Calculated properties

When a 2D form of GeSb2Se2Te2 (strained +0.75% along both in-plane axes) is calculated with PBE (remark: doubtful), the ionization potential is 5.78 eV.
We ran HSE06 on a 2D form of Zn3SnS2Se2 (remark: doubtful) and found that its ionization potential is 5.29 eV.
When a 2D form of PtHfS4 is calculated with r2SCAN, the ionization potential is 6.40 eV.
We ran LDA on a 2D form of ordered W0.5Mo0.5S2 and found that its ionization potential is 6.04 eV.
When a 2D form of thallium(I) iodide (TlI) (strained +1% along both in-plane axes) is calculated with HSE06@PBE, the ionization potential is 5.88 eV.
When a 2D form of indium monotelluride (InTe) is calculated with r2SCAN, the ionization potential is 5.67 eV.
We ran HSE06@PBE on a 2D form of H4MgCdO4 and found that its ionization potential is 5.53 eV.
We ran WC on a 2D form of stannous oxide (SnO) (remark: doubtful: it relaxed to a cell whose proportions differ from the given one's by over 8%) and found that its ionization potential is 5.27 eV.
We ran HSE06@PBE on a sheet of W2Se3S (+2% biaxial strain in its plane) and found that its ionization potential is 5.45 eV.
When a 2D form of ordered InSe0.5S0.5 (strained +1.2% along both in-plane axes) is calculated with LDA (remark: doubtful), the ionization potential is 6.40 eV.
When a 2D form of zinc dichloride (ZnCl2) is calculated with HSE06, the ionization potential is 8.86 eV.
When a 2D form of ordered In0.5Ga0.5Te is calculated with PBEsol (remark: doubtful), the ionization potential is 5.28 eV.
We ran PBE on a 2D form of Ge3SSe5 (at the lattice parameters of Pt3SSe5) (remark: doubtful) and found that its ionization potential is 5.86 eV.
When a 2D form of arsenic selenide (As2Se3) is calculated with PBEsol, the ionization potential is 5.20 eV.
When a 2D form of ordered GeTe0.75Se0.25 is calculated with LDA, the ionization potential is 4.62 eV.
We ran HSE06 on a sheet of Bi2Al2As3Br3 (remark: doubtful) and found that its ionization potential is 5.63 eV.
When a sheet of Ge3Si3P4As2 (+2% biaxial strain in its plane) is calculated with HSE06@PBE (remark: doubtful), the ionization potential is 5.94 eV.
We ran r2SCAN on a 2D form of bismuth(III) sulfide (Bi2S3) and found that its ionization potential is 6.65 eV.
When a 2D form of tin(IV) sulfide (SnS2) is calculated with PBEsol, the ionization potential is 6.73 eV.
We ran PBEsol on a 2D form of BiMnSbTe4 and found that its ionization potential is 4.65 eV.
We ran r2SCAN on a 2D form of Sb2Se2Te (remark: doubtful) and found that its ionization potential is 5.18 eV.
We ran LAK on a 2D form of ordered AlTe0.5Se0.5 (remark: doubtful) and found that its ionization potential is 5.68 eV.
We ran LDA on a 2D form of GST124 (GeSb2Te4) (remark: doubtful) and found that its ionization potential is 4.82 eV.
When a 2D form of ordered CdS0.5Se0.5 is calculated with LDA (remark: doubtful), the ionization potential is 5.13 eV.